First-principles data

Crystal	Space group	Case	Theory	Remark	Electron affinity χ [eV]	observed
BiSb3Se2Te4	Pm, No. 6	ultrathin sheet, 2 layers	HSE06@PBE	-	4.24	-
BaCuTeF	P4/nmm, No. 129	(100)-oriented surface, 8.6 Å film	MS2	-	1.81	-
silica	I4_1/amd, No. 141	(100)-oriented surface, 3.5 Å film	PBE0@PBE	-	2.28	SiO2 (amorphous): electron affinity 0.9 eV (298 K)
AlB3N4	P3m1, No. 156	(11-20)-oriented surface, 5.4 Å film	GGA-PBE	-	3.01	-
beta-BaZn2As2	I4/mmm	(101) surface, 7.8 Å film	AM05	-	3.57	-
2H beta-gallium selenide	-	ultrathin sheet, 3 layers	r²SCAN	-	3.85	GaSe (phase not stated): electron affinity 3.35 eV
CSi2N4	P2_1/m, No. 11	(010)-oriented surface, 4.1 Å film	GGA-PBE	-	4.78	-
Zr4Se4TeS3	-	ultrathin sheet	GGA-PBE	doubtful	5.16	-
IGZO	R3m, No. 160	(11-20)-oriented surface, 6.7 Å film	GGA-PBE	-	4.78	-
NbWReS6 (niobium tungsten rhenium sulfide)	-	neutral V_S center (next to 2 Nb and 1 W) in a sheet, 27-atom cell	DFT-LDA	-	4.83	-
cesium tellurium chloride	Fm-3m, No. 225	(111)-oriented surface, 5.8 Å film	DFT-LDA	-	3.72	-
Bi2Te2Se	R-3m, No. 166	ultrathin sheet, 2 layers	HSE06@PBE	-	4.43	-
chalcopyrite silver gallium selenide	I-42d, No. 122	(110)-oriented surface, 6.4 Å film	GGA-PBEsol	-	4.30	-
In3AsSb2	P3m1, No. 156	(11-20)-oriented surface, 4.5 Å film	GGA-PBEsol	-	3.74	-
ordered Sn0.5Ge0.5O2	Pmn2_1, No. 31	(100)-oriented surface, 4.6 Å film	GGA-PBE	-	6.69	-
HfSn2S5Se	Cm, No. 8	ultrathin sheet, 2 layers	HSE06@PBE	-	5.30	-
AgP2BiSe6	R-3	sheet, 1 layer	HSE06@PBE	doubtful	3.72	-
WMoSSe3	Cm, No. 8	ultrathin sheet, 2 layers	r2SCAN+D3(BJ)	-	4.14	-
w-boron nitride	-	(11-20)-oriented surface, 7.7 Å film	GGA-PBEsol	-	2.77	BN (cubic, F-43m): electron affinity -0.3 eV
wurtzite InSb	P63mc	(10-10) surface, 12.0 Å film	HSE	-	3.69	InSb (F-43m): electron affinity 4.59 eV (300 K)
MoSeTe	P-3m1, No. 164	ultrathin sheet, 3 layers	revTPSS	doubtful	4.46	-
MgTa2O6	P42/mnm	(001) surface, 13.8 Å film	DFT-LDA	-	5.02	-
ordered In0.5Ga0.5P	P3m1, No. 156	(11-20)-oriented surface, 4.0 Å film	DFT-LDA	-	4.08	-
sodium lanthanum oxide	R-3m, No. 166	(11-20)-oriented surface, 5.4 Å film	SCAN	-	1.25	-